A free-standing 2D crystal of MnSb₂F₁₂ (uniaxial ΔL/L0 = +1.5% along the in-plane direction orthogonal to a shortest lattice vector) was studied in r2SCAN, where its net spin moment equals 0.33 μB per atom.